Task: estimate the r²SCAN+rVV10 result for Ir(111) under a methylated silica monolayer that faces it with 4 metal-bound oxygens per Si8O12 cell (low-k dielectric model) (remark: an idealized interface).
Answer: minimum Ir-O distance 1.98 Å, minimum Ir-Si distance 3.33 Å, work function including the monolayer's own dipole 4.45 eV and Bader charge of the monolayer per cell -2.12 e

Q: What does harmonic transition-state theory on RPBE//rev-vdW-DF2 give for the reaction Al(iPr-amd)Cl* → AlCl* + iPr-amd* on Al/Ni-terminated NiAl(110) (iPr-amd: N,N'-diisopropylacetamidinate) (remark: the saddle has no imaginary mode on a rigid slab; DFT didn't follow the whole path)?
A: The log10 of the rate constant of the forward reaction in s⁻¹ at 200 °C is -6.9, the log10 of the rate constant of the forward reaction in s⁻¹ at 300 °C is -3.8, the log10 of the rate constant of the forward reaction in s⁻¹ at 400 °C is -1.6 and the log10 of the reverse rate coefficient in s⁻¹ per surface site at 300 °C, for unit coverages of the reacting species is 5.3.

Task: estimate the optB88-vdW//r²SCAN+rVV10 result for the reaction C3H4F3S* → C3H3F3 + S* + H* at a full inhibitor layer of CF3C2H4SH (bound by CF3C2H4SH + NH2* → C3H4SF3* + NH3; 3.4 per nm²) on amorphous Si3N4, surface groups: 4.3 NH2/nm² + 4.3 NH/nm² (1.16 nm² surface unit cell) (remark: r2SCAN+rVV10 missed its lab check on layers' densities and losses; its edge-sharing tetrahedra may be unusually reactive; one patch of a glass that a learned potential made; the slab has a lower form).
Answer: energy barrier to reaction 1.87 eV, ΔEr (products adsorbed on the surface) 1.01 eV, reaction energy after desorption of the gaseous product 1.62 eV and product desorption energy 0.60 eV

Q: What does rev-vdW-DF2//r²SCAN+rVV10 give for the etch step *HfCl + HCl(g) → *HfCl-Cl + H (on 1 O) (HCl splitting its H-Cl bond; once the site has reacted with 1 HCl) on clean monoclinic HfO2(001) surface (surface unit cell of 1.06 nm²) (remark: not checked against measurements; other bonds change too; the surface is metastable, as it has a lower form)?
A: The relative energy of the most energetically favourable product found for the same dissociation (separated reactants taken as zero, bonding possibly unlike that in the equation) is -1.21 eV.